Computed values

Q: What does r2SCAN meta-GGA give for dilute-limit P incorporation in ThCr2Si2-type SrCo2Si2 (remark: it replaces Si)?
A: The enthalpy of dissolution per solute atom at saturation is 0.71 eV and the solute relaxation volume is -2.1 Å³ per solute atom.